- amorphous Ga2O3, O atom (bonded to 3 Ga; 3.34 Å from the defect) at an O vacancy (charge +2; the missing O was bonded to 2 Ga; nearest metals Ga at 2.5 Å, Ga at 2.9 Å, Ga at 3.2 Å, Ga at 3.4 Å and Ga at 3.6 Å): LAK on r²SCAN geometries (remark: such values missed their lab check; a learned potential made the glass; includes a lasting rearrangement of the glass) quadrupole coupling C_Q of ¹⁷O 5.36 MHz
- amorphous oxide of In and Zn in the atomic ratio 1:3, O atom (bonded to 2 In and 1 Zn at 1.93 to 2.10 Å), sample 5, generated by quenching, no defect introduced: LAK on r²SCAN geometries (remark: such values missed their lab check; a learned potential made the glass) quadrupole coupling C_Q of ¹⁷O 5.06 MHz
- amorphous In-Zn oxide (In:Zn = 2:1), O atom (bonded to 4 In; 3.48 Å from the defect) at an O vacancy (charge 0; the missing O was bonded to 3 In and 1 Zn; nearest metals In at 1.6 Å, Zn at 1.8 Å, In at 2.0 Å, In at 2.9 Å and In at 3.7 Å): HSE06 on r²SCAN geometries (remark: such values missed their lab check; a learned potential made the glass; includes a lasting rearrangement of the glass) quadrupole coupling C_Q of ¹⁷O 3.54 MHz
- amorphous oxide of In and Zn in the atomic ratio 5:1, O atom (bonded to 4 In; 3.16 Å from the defect) at an O vacancy holding one H (charge -1; as H on metal; the missing O was bonded to 3 In; nearest metals In at 1.7 Å, In at 2.0 Å, In at 2.3 Å, In at 2.9 Å and Zn at 3.4 Å): LAK on r²SCAN geometries (remark: such values missed their lab check; a learned potential made the glass; the structure isn't a minimum in HSE06; it may ionize in a larger cell; metals trap two of the electrons, and in HSE06 such forms are almost never as stable as charge +1) quadrupole coupling C_Q of ¹⁷O -2.62 MHz
- amorphous oxide of Ga and Zn in the atomic ratio 2:1, O atom (bonded to 2 Ga and 1 Zn; 2.41 Å from the defect) at interstitial H (charge +1; as a hydroxyl; nearest metals Ga at 2.3 Å, Ga at 2.5 Å, Ga at 2.5 Å, Ga at 2.7 Å and Zn at 2.8 Å): LAK on r²SCAN geometries (remark: such values missed their lab check; a learned potential made the glass; includes a lasting rearrangement of the glass) quadrupole coupling C_Q of ¹⁷O 5.03 MHz
- a-InGaZnO (In:Ga:Zn = 4:1:1), O atom (bonded to 2 In, 1 Ga and 1 Zn; to 2 In and 1 Zn without the defect; 2.61 Å from the defect) at interstitial H (charge -1; as H on metal; nearest metals Zn at 1.7 Å, In at 1.8 Å, Ga at 2.8 Å, In at 3.3 Å and In at 3.4 Å): HSE06 on r²SCAN geometries (remark: such values missed their lab check; a learned potential made the glass; usually not the lowest form at this charge) quadrupole coupling C_Q of ¹⁷O 1.12 MHz
- amorphous oxide of In and Ga in the atomic ratio 1:5, O atom (bonded to 3 Ga; 3.17 Å from the defect) at an O vacancy with two H 3.9 and 4.1 Å away (charge 0; as two H on metals; the missing O was bonded to 3 Ga; the metals nearest to the vacant site are Ga at 2.1 Å, Ga at 2.1 Å, Ga at 2.8 Å, Ga at 2.9 Å and Ga at 2.9 Å): r2SCAN (remark: such values missed their lab check; a learned potential made the glass; includes a lasting rearrangement of the glass) quadrupole coupling C_Q of ¹⁷O 6.35 MHz, field-gradient asymmetry η 0.13
- amorphous Ga-Zn oxide (Ga:Zn = 5:1), O atom (bonded to 3 Ga; 2.97 Å from the defect) at an O vacancy (charge 0; the missing O was bonded to 2 Ga and 1 Zn; nearest metals Ga at 1.4 Å, Ga at 1.6 Å, Zn at 2.3 Å, Ga at 2.8 Å and Ga at 3.2 Å): r2SCAN (remark: such values missed their lab check; a learned potential made the glass) quadrupole coupling C_Q of ¹⁷O 4.97 MHz, field-gradient asymmetry η 0.28
- a-InGaZnO (In:Ga:Zn = 2:3:1), O atom (bonded to 3 Ga; 2.87 Å from the defect) at interstitial H (charge -1; as H on metal; nearest metals Ga at 1.5 Å, Ga at 2.4 Å, Ga at 2.8 Å, Ga at 3.1 Å and Ga at 3.3 Å): LAK on r²SCAN geometries (remark: such values missed their lab check; a learned potential made the glass; usually not the lowest form at this charge; includes a lasting rearrangement of the glass) quadrupole coupling C_Q of ¹⁷O 5.33 MHz
- amorphous Ga-Zn oxide (Ga:Zn = 1:1), O atom (bonded to 1 Ga and 3 Zn; 2.51 Å from the defect) at an O vacancy with one H 2.2 Å away (charge -1; as H on metal; the missing O was bonded to 2 Ga and 2 Zn; the metals nearest to the vacant site are Ga at 1.4 Å, Ga at 1.6 Å, Zn at 2.1 Å, Zn at 2.6 Å and Zn at 2.7 Å): r2SCAN (remark: such values missed their lab check; a learned potential made the glass; metals trap two of the electrons) quadrupole coupling C_Q of ¹⁷O 2.89 MHz, field-gradient asymmetry η 0.36
- a-InGaZnO (In:Ga:Zn = 3:1:1), O atom (bonded to 3 In and 1 Ga; 2.57 Å from the defect) at interstitial H (charge -1; as H on metal; nearest metals In at 1.8 Å, In at 2.3 Å, In at 2.7 Å, In at 3.0 Å and Ga at 3.2 Å): LAK on r²SCAN geometries (remark: such values missed their lab check; a learned potential made the glass; usually not the lowest form at this charge) quadrupole coupling C_Q of ¹⁷O -3.21 MHz
- low-density a-InGaZnO4 model with ρ = 5.53 g·cm⁻³, O atom (bonded to 1 In and 2 Ga; 3.09 Å from the defect) (the higher in coupling of 2 such) at an O vacancy with one H 2.7 Å away (charge -1; as H on metal; the missing O was bonded to 1 Ga and 2 Zn; the metals nearest to the vacant site are Ga at 1.4 Å, Zn at 1.8 Å, Ga at 2.9 Å, Zn at 3.4 Å and Ga at 3.7 Å): r2SCAN (remark: such values missed their lab check; a learned potential made the glass; metals trap two of the electrons, and in HSE06 such forms are almost never as stable as charge +1) quadrupole coupling C_Q of ¹⁷O 5.67 MHz, field-gradient asymmetry η 0.56
- amorphous oxide of In and Ga in the atomic ratio 2:1, O atom (bonded to 3 Ga; 2.63 Å from the defect) at interstitial H (charge -1; as H on metal; nearest metals Ga at 1.5 Å, In at 2.5 Å, Ga at 2.6 Å, Ga at 3.1 Å and In at 3.4 Å): r2SCAN (remark: such values missed their lab check; a learned potential made the glass; usually not the lowest form at this charge; includes a lasting rearrangement of the glass) quadrupole coupling C_Q of ¹⁷O 5.52 MHz, field-gradient asymmetry η 0.67
- a-InGaZnO (In:Ga:Zn = 1:3:6), O atom (bonded to 3 Zn; 3.55 Å from the defect) at interstitial H (charge -1; as a hydroxyl; nearest metals Ga at 2.3 Å, Zn at 2.3 Å, Zn at 2.6 Å, Zn at 2.7 Å and Zn at 2.8 Å): r2SCAN (remark: such values missed their lab check; a learned potential made the glass; metals trap two of the electrons, and in HSE06 such forms are almost never as stable as charge +1; the sign means little, as η is near 1) quadrupole coupling C_Q of ¹⁷O -2.88 MHz, field-gradient asymmetry η 0.99
- amorphous In-Zn oxide (In:Zn = 1:5), O atom (bonded to 1 In and 3 Zn; 2.97 Å from the defect) at two interstitial H from a split H2 (charge 0; as one H on metal and a hydroxyl; the metals nearest to either H are Zn at 1.7 Å, Zn at 1.7 Å, Zn at 2.3 Å, Zn at 2.4 Å and Zn at 2.6 Å): r2SCAN (remark: such values missed their lab check; a learned potential made the glass) quadrupole coupling C_Q of ¹⁷O -2.34 MHz, field-gradient asymmetry η 0.80
- amorphous oxide of Ga and Zn in the atomic ratio 1:2, O atom (bonded to 1 Ga and 2 Zn at 1.82 to 2.02 Å), sample 3, generated by quenching, no defect introduced: r²SCAN with semicore states (remark: such values missed their lab check; a learned potential made the glass) quadrupole coupling C_Q of ¹⁷O -5.07 MHz
- amorphous oxide of In and Ga in the atomic ratio 1:2, O atom (bonded to 1 In and 2 Ga; 3.69 Å from the defect) at an O vacancy holding two H (charge +2; as one H on metal and a hydroxyl; the missing O was bonded to 2 In and 1 Ga; nearest metals Ga at 1.9 Å, In at 2.3 Å, In at 2.4 Å, In at 3.4 Å and Ga at 3.5 Å): LAK on r²SCAN geometries (remark: such values missed their lab check; a learned potential made the glass; includes a lasting rearrangement of the glass) quadrupole coupling C_Q of ¹⁷O 5.49 MHz
- amorphous oxide of In and Zn in the atomic ratio 1:1, O atom (bonded to 4 In; to 3 In without the defect; 3.20 Å from the defect) at an O vacancy (charge +2; the missing O was bonded to 3 In and 1 Zn; nearest metals Zn at 1.8 Å, In at 2.5 Å, In at 2.7 Å, In at 2.7 Å and Zn at 3.0 Å): r2SCAN (remark: such values missed their lab check; a learned potential made the glass; includes a lasting rearrangement of the glass) quadrupole coupling C_Q of ¹⁷O 1.64 MHz, field-gradient asymmetry η 0.73
- amorphous In-Ga-Zn oxide (In:Ga:Zn = 3:2:1), O atom (bonded to 1 In and 2 Ga at 1.84 to 2.23 Å), defect-free, quenched sample 4: r²SCAN with semicore states (remark: such values missed their lab check; a learned potential made the glass) quadrupole coupling C_Q of ¹⁷O 4.13 MHz
- amorphous oxide of In and Zn in the atomic ratio 1:2, O atom (bonded to 2 In and 1 Zn; 3.24 Å from the defect) at an O vacancy (charge +2; the missing O was bonded to 2 In and 2 Zn; nearest metals Zn at 1.9 Å, In at 1.9 Å, Zn at 2.0 Å, In at 2.5 Å and Zn at 3.0 Å): HSE06 on r²SCAN geometries (remark: such values missed their lab check; a learned potential made the glass) quadrupole coupling C_Q of ¹⁷O 4.17 MHz
- a-InGaZnO (In:Ga:Zn = 1:4:1), O atom (bonded to 3 Ga at 1.82 to 2.01 Å), sample 6, generated by quenching, no defect introduced: LAK on r²SCAN geometries (remark: such values missed their lab check; a learned potential made the glass) quadrupole coupling C_Q of ¹⁷O 3.53 MHz
- amorphous In-Ga oxide (In:Ga = 1:1), O atom (bonded to 1 In and 2 Ga; 1.57 Å from the defect) at interstitial H (charge +1; as a hydroxyl; nearest metals Ga at 2.3 Å, Ga at 2.4 Å, Ga at 2.7 Å, Ga at 2.8 Å and In at 2.9 Å): LAK on r²SCAN geometries (remark: such values missed their lab check; a learned potential made the glass) quadrupole coupling C_Q of ¹⁷O 3.12 MHz
- amorphous oxide of Ga and Zn in the atomic ratio 1:5, O atom (bonded to 1 Ga and 2 Zn; 3.62 Å from the defect) at an O vacancy holding one H (charge -1; as H on metal; the missing O was bonded to 1 Ga and 3 Zn; nearest metals Ga at 1.6 Å, Zn at 1.8 Å, Zn at 2.1 Å, Zn at 2.7 Å and Ga at 3.2 Å): r2SCAN (remark: such values missed their lab check; a learned potential made the glass; metals trap two of the electrons, and in HSE06 such forms are almost never as stable as charge +1) quadrupole coupling C_Q of ¹⁷O 3.89 MHz, field-gradient asymmetry η 0.81
- amorphous-phase In2O3, O atom (bonded to 4 In; 3.49 Å from the defect) at interstitial H (charge -1; as H on metal; nearest metals In at 1.9 Å, In at 2.8 Å, In at 2.8 Å, In at 3.1 Å and In at 3.5 Å): HSE06 on r²SCAN geometries (remark: such values missed their lab check; a learned potential made the glass; usually not the lowest form at this charge) quadrupole coupling C_Q of ¹⁷O 2.44 MHz
- a-InGaZnO (In:Ga:Zn = 2:1:3), O atom (bonded to 1 In, 1 Ga and 2 Zn; 2.69 Å from the defect) at an O vacancy holding two H (charge 0; as two H on metals; the missing O was bonded to 3 In and 1 Zn; nearest metals In at 2.0 Å, Zn at 2.3 Å, In at 2.5 Å, In at 2.5 Å and Zn at 2.6 Å): LAK on r²SCAN geometries (remark: such values missed their lab check; a learned potential made the glass) quadrupole coupling C_Q of ¹⁷O -2.43 MHz